According to HSE06 (partly with r2SCAN force constants) + T-matrix and Boltzmann transport, Te on C's site in 3C-SiC in F-43m (charge +2, no free-carrier scattering, 1e20 defects/cm³) (remark: the same calculation in r2SCAN missed its lab check on dopants that give free carriers; the defect's scattering is probably a little low; may not be converged in the phonon mesh) has a κ<sub>ph</sub> at 300 K for a 20 nm phonon-boundary scattering length of 28.9 W/m·K, a κ<sub>ph</sub> at 300 K for a 100 nm phonon-boundary scattering length of 60.4 W/m·K and a κ<sub>ph</sub> at 300 K for a 1000 nm phonon-boundary scattering length of 92.9 W/m·K.